Computed values

When interstitial H in Ca2NF (space group I41/amd) is calculated with r2SCAN+rVV10, against HSE06's band edges, the defect's donor level, below the conduction-band bottom is 1.17 eV, the defect's acceptor level, above the valence-band top is 1.69 eV and the defect's deepest level, from the nearer band edge is 1.17 eV.
When sudburyite (palladium antimonide) (space group P6₃/mmc) is calculated with r2SCAN+rVV10, the formation energy is -0.4 eV/atom.
We ran an optimally tuned hybrid with spin-orbit coupling on SnAlCuSe₄ (space group I4̄) and found that its theoretical band gap is 1.8 eV. Experimentally, SnAlCuSe4 (tetragonal) has a band gap of 1.9 eV.
We ran our DFT code (LDA) on Al in Si(001) at +2.5% strain under Sb at Δμ = −0.13 eV and found that its surface energy is 0.552 J/m², its clearing potential is -0.950 eV, its mean surface stress is 0.304 N/m and its distance to a phase boundary is 0.79 eV.
We ran VASP (PBE) on a 10 µm thick 2H-BN layer with a doping concentration of 2 × 10¹⁵ cm⁻³ (remark: an upper limit) and found that its log10 of the tunnelling current at breakdown is -20 A/cm².
When LaPb₄CsF₁₂ (space group C2/m) is calculated with r2SCAN, the theoretical band gap is 5.0 eV.
We ran HSE06 on fourfold-coordinated vacancy adjacent to Ti and Y in HfO₂ at Δμ(O) = −4.15 eV and found that its depth of the first electron is 2.23 eV and its relaxation energy of the first electron is 1.12 eV.
We ran our DFT code (PBE) on Pt3Ru/Rh(111), 250 °C, 100 Pa and found that its lowest exchange energy with the second layer is -0.24 eV, its barrier of O + H is 0.72 eV and its log10 of the cleaning time in seconds is -4.96.
We ran VASP (PBE) on 16 µm of 3C-C, doped to 4e15 cm⁻³ (remark: an upper limit) and found that its log10 of the tunnelling current at breakdown is -20 A/cm².
When Pt2CuAl (space group Fm-3m) is calculated with r2SCAN, the formation energy is -0.7 eV/atom.
We ran r2SCAN+rVV10 on beta-cobalt oxyhydroxide(0001) surface (alternative termination, non-spin-polarized) (remark: may be polar) and found that its surface energy is 2.2 J/m2.
We ran r2SCAN+U on CrLiGeO₄ (space group Pmc2₁) and found that its volume is 9 Å³/atom.
We ran r2SCAN on RaBa3Cu2Si2 (space group Pmmn) (no spin) and found that its formation energy is -0.3 eV/atom.
When Sn₂InPtLa (space group P4/nmm) is calculated with r2SCAN, the volume is 26 Å³/atom.
When La2CoGaO6 (space group R-3) (element: O, temperature: 1200, vacancies: 2) is calculated with PET-MAD corrected by r2SCAN+U, by classical dynamics (remark: an upper limit), the log10 of O's tracer diffusion coefficient (or its upper limit) at 1200 K with 2% of its sites empty, in dynamics under a potential corrected by DFT is -7.37 cm²/s and the log ionic conductivity of O (or its upper limit) at 1200 K with 2% of its sites empty is -1.89 log₁₀ of S/cm.
We ran our DFT code (PBEsol) on SiC: 4H-SiC with 2 N and 1 H added, and 3 C removed, in charge state +1, structure 66cbbc and found that its energy from the start is -2.25 eV.
When BiCdO2Br (space group P21/m) is calculated with r2SCAN+rVV10, the density is 7.30 g/cm³, the energy above competing phases is -12 meV/atom and the cohesive energy is 3.52 eV/atom.
We ran VASP (PBEsol) on a sample of ZnTe grown at 1000 °C (anion share 0.2) with 10^19.8 P and 10^17.5 S dopant atoms per cubic centimeter and found that its log10 of the holes per cm³ is 19.80, its acceptor level is 0.0447 eV, its log10 of the compensating charge per cm³ is 15.43 and its supersaturation is -0.315 eV.
When Cu–0.12% In with a grain size of 60 nm and Σ5(100) twist grain boundaries is calculated with PBE activation and segregation energies in a Korhonen-type stress, solute and void model, the log10 of the lifetime in hours is 2.72.
When Ru4AlSi3 (space group I4/mmm) is calculated with r2SCAN, the formation energy is -0.7 eV/atom.
We ran band alignment in G0W0 (on r2SCAN's bands) on Cd₂HgF₆(103) surface (space group I4/mmm) and found that its ionisation energy by G0W0 is 9.83 eV and its electron affinity by G0W0 at the most stable face is 4.89 eV.
We ran r2SCAN on Zr5Ge3 (space group P63/mcm) and found that its net magnetic moment is 0.0 μB/atom.
We ran HSE06 on palladium(II) nitrate (space group P2₁/c) and found that its theoretical band gap is 3.5 eV.
We ran HSE06 on Al₆C₃N₂ (space group R3̄m) and found that its formation energy is -0.6 eV/atom.
When InBa₂N(101̄) surface (space group P2₁/m) (alternate slab termination) is calculated with r2SCAN+rVV10, the surface energy is 0.6 J/m2.
When zinc selenide(110) surface is calculated with r2SCAN+rVV10, the surface energy is 0.6 J/m2. Experimentally, it has a surface energy of 0.6 J/m² ((110) face, fracture energy, fracture experiments).
When a Hᵢ center in C15 Al₂Ho is calculated with r2SCAN (remark: 4f moments left out), the binding energy of one added H atom is -0.12 eV, the volume that one added H atom takes up is 2.5 Å³ and the change of the cell's net moment with one H atom added is 0.00 μB.
We ran PBE on Au₃PS₄ (space group Pmn2₁) and found that its formation energy is 0.0 eV/atom.
We ran r2SCAN+rVV10 on SnInPtLi(111) surface (space group F4̄3m) and found that its surface energy is 0.6 J/m2.
We ran r2SCAN+rVV10 on ScPd2Hg (space group Fm-3m) and found that its theoretical band gap is 0.0 eV.
When Ni₄Mn₃Sb₃ (space group Imm2) is calculated with r2SCAN, the formation energy is -0.3 eV/atom.
When CsCl-type BePd(101) surface is calculated with PBE, the work function is 5.0 eV.